Calculated properties

Formula, System, Method, Remark, Result
wurtzite AlN, "calcium at the aluminum position next to a hydrogen interstitial, charge -1, spin 1/2, about Cs symmetry, nucleus: Al with 4 N at 1.85 to 1.94 Å and 1 H at 2.00 Å, 2.0 Å from the atom with the most spin, mean of 2 alike", hybrid DFT (HSE06), this charge is never the stable one, quadrupole coupling eQVzz/h of ²⁷Al 2.35 MHz; field-gradient asymmetry η 0.75; net spin on the atom (in its Voronoi cell) 0.002 electrons; net s spin on the atom (in its PAW sphere) -0.001 electrons; net p spin on the atom (in its PAW sphere) -0.003 electrons; net d spin on the atom (in its PAW sphere) 0.005 electrons
sapphire (Al2O3), "carbon at the oxygen position next to yttrium at the aluminum position, charge 0, spin 1, about C1 symmetry, nucleus: Al with 5 O at 1.85 to 2.03 Å and 1 C at 1.93 Å, 1.93 Å from the atom with the most spin", r²SCAN on HSE06 geometries, -, quadrupole coupling eQVzz/h of ²⁷Al -11.9 MHz; net spin on the atom (in its Voronoi cell) 0.005 electrons